First-principles data

[r2SCAN] half-Heusler MgAuSn (remark: not checked against measurements): product ρλ of resistivity and mean free path (constant mean free path) = 12.0 ×10⁻¹⁶ Ω m²
[TASK] Heusler Ni2ZrAl (remark: not checked against measurements; the lattice has imaginary phonons at 295 K in one or more functionals): product ρλ of resistivity and mean free path (constant mean free path) = 9.47 ×10⁻¹⁶ Ω m²